Computed values

With DFT-r2SCAN, we obtain for an O atom (bonded to 1 In and 2 Ga; 3.67 Å from the defect) at an O vacancy (charge 0; the missing O was bonded to 2 In and 2 Ga; nearest metals In at 1.9 Å, Ga at 1.9 Å, Ga at 2.4 Å, In at 2.4 Å and In at 3.6 Å) in non-crystalline In–Ga–Zn oxide with [In]:[Ga]:[Zn] = 2:3:1 (remark: not checked against measurements; a learned potential made the glass; with the core hole its sign may differ) an initial-state O 1s binding-energy shift (relative to its element's mean in the defect-free film) of 0.16 eV and an initial-state O 1s binding-energy shift (relative to the same atom without the defect) of -0.02 eV.

With DFT-r2SCAN, we obtain for an O atom (bonded to 2 In and 2 Zn; 2.85 Å from the defect) (the higher in shift of 2 such) at an O vacancy with one H 2.4 Å away (charge -1; as H on metal; the missing O was bonded to 1 In and 2 Zn; the metals nearest to the vacant site are Zn at 1.5 Å, Zn at 1.6 Å, In at 2.4 Å, Zn at 2.8 Å and Zn at 2.9 Å) in non-crystalline In–Ga–Zn oxide with [In]:[Ga]:[Zn] = 5:1:6 (remark: not checked against measurements; a learned potential made the glass; it may ionize in a larger cell; metals trap two of the electrons, and in HSE06 such forms are almost never as stable as charge +1; without the cell's charged background, about 0.2 eV higher per unit of positive charge; with the core hole its sign may differ) an initial-state O 1s binding-energy shift (relative to its element's mean in the defect-free film) of -0.15 eV and an initial-state O 1s binding-energy shift (relative to the same atom without the defect) of -0.19 eV.

With DFT-r2SCAN, we obtain for an O atom (bonded to 3 In and 1 Zn; 3.89 Å from the defect) at an O vacancy holding one H (charge +1; as H on metal; the missing O was bonded to 4 In; nearest metals In at 1.9 Å, In at 2.1 Å, In at 2.4 Å, In at 2.6 Å and In at 3.3 Å) in amorphous ternary oxide containing indium and zinc in a mole ratio of 2 to 1 (remark: not checked against measurements; a learned potential made the glass; without the cell's charged background, about 0.2 eV higher per unit of positive charge; with the core hole its sign may differ) an initial-state O 1s binding-energy shift (relative to its element's mean in the defect-free film) of -0.11 eV and an initial-state O 1s binding-energy shift (relative to the same atom without the defect) of -0.05 eV.

Calculations on an O atom (neighbours Ga at 1.84 Å (which has 4 O), Zn at 1.91 Å (4 O), Zn at 2.07 Å (4 O); 2.6 Å from the defect) at interstitial H (charge -1; as H on metal; nearest metals Zn at 1.6 Å, Zn at 1.8 Å, Ga at 2.5 Å, Zn at 3.1 Å and Zn at 3.3 Å) in non-crystalline In–Ga–Zn oxide with [In]:[Ga]:[Zn] = 1:3:6 with DFT-r2SCAN (remark: not checked against measurements; a learned potential made the glass; usually not the lowest form at this charge; without the cell's charged background, about 0.2 eV higher per unit of positive charge; with the core hole its sign may differ) yield an initial-state O 1s binding-energy shift (relative to its element's mean in the defect-free film) of -0.39 eV and an initial-state O 1s binding-energy shift (relative to the same atom without the defect) of -0.84 eV.

With DFT-r2SCAN, we obtain for an O atom (bonded to 2 In and 1 Ga; 2.53 Å from the defect) at interstitial H (charge -1; as a hydroxyl; nearest metals Ga at 2.4 Å, In at 2.4 Å, In at 2.5 Å, In at 2.7 Å and In at 3.5 Å) in amorphous In-Ga oxide (In:Ga = 3:1) (remark: not checked against measurements; a learned potential made the glass; metals trap two of the electrons, and in HSE06 such forms are almost never as stable as charge +1; includes a lasting rearrangement of the glass; without the cell's charged background, about 0.2 eV higher per unit of positive charge; with the core hole its sign may differ) an initial-state O 1s binding-energy shift (relative to its element's mean in the defect-free film) of 0.09 eV and an initial-state O 1s binding-energy shift (relative to the same atom without the defect) of -0.11 eV.

Calculations on an O atom (bonded to 4 In; 3.61 Å from the defect) at an O vacancy (charge 0; the missing O was bonded to 2 In and 2 Zn; nearest metals In at 1.6 Å, In at 1.8 Å, Zn at 2.3 Å, Zn at 2.5 Å and Zn at 3.2 Å) in non-crystalline In–Ga–Zn oxide with [In]:[Ga]:[Zn] = 3:1:1 with DFT-r2SCAN (remark: not checked against measurements; a learned potential made the glass; includes a lasting rearrangement of the glass; with the core hole its sign may differ) yield an initial-state O 1s binding-energy shift (relative to its element's mean in the defect-free film) of 0.26 eV and an initial-state O 1s binding-energy shift (relative to the same atom without the defect) of -0.16 eV.

With DFT-r2SCAN, we obtain for an O atom (bonded to 1 In and 3 Zn; 3.86 Å from the defect) at an O vacancy holding two H (charge +2; as one H on metal and a hydroxyl; the missing O was bonded to 2 In and 2 Zn; nearest metals Zn at 1.9 Å, Zn at 1.9 Å, In at 2.6 Å, In at 2.9 Å and Zn at 3.3 Å) in amorphous ternary oxide containing indium and zinc in a mole ratio of 1 to 5 (remark: not checked against measurements; a learned potential made the glass; without the cell's charged background, about 0.2 eV higher per unit of positive charge; with the core hole its sign may differ) an initial-state O 1s binding-energy shift (relative to its element's mean in the defect-free film) of -0.08 eV and an initial-state O 1s binding-energy shift (relative to the same atom without the defect) of -0.10 eV.

Calculations on an O atom (bonded to 4 Zn; 2.94 Å from the defect) at interstitial H (charge -1; as H on metal; nearest metals Zn at 1.7 Å, Zn at 1.9 Å, Zn at 2.5 Å, Zn at 2.8 Å and Zn at 3.1 Å) in non-crystalline In–Ga–Zn oxide with [In]:[Ga]:[Zn] = 2:1:3 with DFT-r2SCAN (remark: not checked against measurements; a learned potential made the glass; usually not the lowest form at this charge; includes a lasting rearrangement of the glass; without the cell's charged background, about 0.2 eV higher per unit of positive charge; with the core hole its sign may differ) yield an initial-state O 1s binding-energy shift (relative to its element's mean in the defect-free film) of -0.05 eV and an initial-state O 1s binding-energy shift (relative to the same atom without the defect) of -0.09 eV.